1. ordered AlAs0.5P0.25Sb0.25 (Pm): PET-OMAD-S (machine-learned potential) compression modulus 65 GPa
2. chalcopyrite Ga0.5Al0.5P (110), t_film = 3.9 Å: DFT-PBEsol nearest-neighbor distance averaged over all atoms 2.286 Å, separation of the film's two opposite outermost atomic planes 2.345 Å, smallest interatomic separation 2.280 Å
3. calcium cyanamide (CaCN2) (R-3m), neutral Cu interstitial defect (Cu_i), pure-element reservoirs, 52-atom supercell: SevenNet-l3i5 (machine-learned potential) defect formation energy 1.90 eV
4. TiVS2 (010) (Pmc2_1), t_film = 5.8 Å: PET-MAD-S 1.6 (machine-learned potential) E_surf 1.75 J m-2
5. In2AlAsSb2 (P3m1), Zn substituting for In (next to 1 As and 3 Sb), 1 in 8: PET-OMat-S (machine-learned potential) substitution energy E_sub 0.20 eV
6. Ba4Bi3 (I-43d), Sb replacing Bi (Sb_Bi), 1 out of 12: DFT (r2SCAN) (remark: doubtful) average DOS within approximately ±0.4 eV of the Fermi level 0.624 states/eV per atom
7. CsRbTeBr6 (F-43m): DFT-PBEsol conduction-band effective mass 0.47 m_e
8. zinc tin arsenide (ZnSnAs2) (R3m): DFT (r2SCAN) cell length a 4.154 Å, lattice parameter c 20.34 Å
9. YScInGaN4 (P2/m): SevenNet-l3i5 (machine-learned potential) V/N 12.4 Å³ per atom
10. InGaAl2O6 (R3): revPBE V/N 10.3 Å³ per atom
11. rutile vanadium dioxide: DFT-PBE cell length a 4.580 Å, lattice parameter c 2.839 Å, volumetric mass density 4.626 g cm⁻³, nearest-neighbor distance averaged over all atoms 1.922 Å, smallest interatomic separation 1.922 Å; vs lab value: a = 4.554, c = 2.856 Å (tetragonal VO2(R), above the 68 C transition), density = 4.65 g/cm³ (tetragonal, theoretical density)
12. YPt2Si2 (P4/nmm): BLYP average DOS within approximately ±0.4 eV of the Fermi level 0.449 states/eV per atom